DFT results

Q: What does HSE06+D3(BJ) give for Ca2AuN in #63?
A: The calculated Eg is 0.0 eV.